Task: estimate the r²SCAN on r²SCAN+rVV10 geometries result for a surface Al atom (bonded to 8 Al, and to O of the adsorbate; 0.2 Å above the adsorbate-free surface's top heavy atom; one of 2 alike) beside reacted RuO4 (split into O3Ru (on Al) and O (on Al)) on clean Al(111) surface (adsorbed at a surface density of 0.91 × 10¹⁴ per cm²) (remark: other products may be lower).
Answer: Bader charge of Al (ground state) 0.77 e and Bader charge of Al (with the core hole, counting its charge) -0.31 e

Task: estimate the DFT-r2SCAN result for an Al atom (bonded to 3 O at 1.85 to 1.90 Å and 1 Ta at 2.71 Å; 2.4 Å into the amorphous Al2O3 from the electrode's outer plane) in a stack of TaN(001)/a-Al2O3/TaN(001) stack (remark: one small model of the interface; the stack has a lower, rebuilt form).
Answer: Bader charge of Al (ground state) 1.52 e and gain of electrons on the atom with a core hole (in the bands within about 1 eV of the Fermi level) 0.03

Task: estimate the DFT-r2SCAN result for Al at an interstitial site (Al_{i}) in tantalum mononitride (P-62m).
Answer: Bader charge of Al 2.19 e, magnetic moment of Al 0 μB, relaxation volume 15.7 Å³, shortest Al-N distance 1.80 Å and shortest Al-Ta distance 2.30 Å

Q: What does DFT-r2SCAN give for vanadium trialuminide (I4/mmm) (Strukturbericht D0_22)?
A: The Bader charge of Al (on the site beside 8 Al and 4 V) is -0.04 e.

Q: What does DFT-r2SCAN give for the S-Mg pair (S_{N}–Mg_{Al}) in aluminum nitride (charge 0, atom: Al with 3 N at 1.85 to 1.87 Å and 1 S at 2.19 Å, 2.2 Å from the defect)?
A: The Bader charge of Al (ground state) is 2.37 e and the change in the Bader charge of Al (from the perfect crystal) is -0.03 e.

Q: What does DFT-r2SCAN give for an Al atom (bonded to 3 O at 1.75 to 1.86 Å and 1 N at 1.83 Å; bonded to the added N; 2.9 Å into the amorphous Al2O3 from the electrode's outer plane) at N on O's site (1.9 Å into the amorphous Al2O3 from the electrode's outer plane) in a stack of amorphous Al2O3 capacitor with TiN(001) electrodes and 5.2 excess O atoms per nm² (remark: one small model of the interface; the stack has a lower, rebuilt form)?
A: The Bader charge of Al (ground state) is 2.56 e and the gain of electrons on the atom with a core hole (in the bands within about 1 eV of the Fermi level) is 0.00.

Task: estimate the DFT-r2SCAN result for Bi on Al's site in rhombohedral LaAlO3 (R-3c) (charge +2, atom: Al with 6 O at 1.86 to 1.91 Å, 3.9 Å from the defect).
Answer: Bader charge of Al (ground state) 2.52 e and change in the Bader charge of Al (from the perfect crystal) 0.00 e

Q: What does r²SCAN on r²SCAN+rVV10 geometries give for a surface Al atom (bonded to 3 O, and to Cl of the adsorbate; 0.4 Å above the adsorbate-free surface's top heavy atom; Al-O 1.72 to 1.75 Å, Al-adsorbate Cl 2.28 Å; one of 3 alike) beside the adsorbed product of the step SiCl3* → SiCl2* + Cl* (earlier: Si2Cl6 dissociates at its bond to SiCl3; SiCl3 = trichlorosilyl) on bare α-Al2O3(0001) (coverage 0.73 per nm²) (remark: the product may have lower forms)?
A: The Bader charge of Al (ground state) is 2.47 e, the Bader charge of Al (with the core hole, counting its charge) is 2.89 e and the range of the initial-state Al 2p3/2 shifts over the like atoms (highest less lowest) is 0.34 eV.

Q: What does r²SCAN on r²SCAN+rVV10 geometries give for an Al atom (bonded to 3 C, and to N of the surface) of intact adsorbed AlMe3 on TiN(111), with a full layer of NH in the places of the next N (coverage 1.08 per nm²) (remark: an idealized termination)?
A: The Bader charge of Al (ground state) is 2.31 e.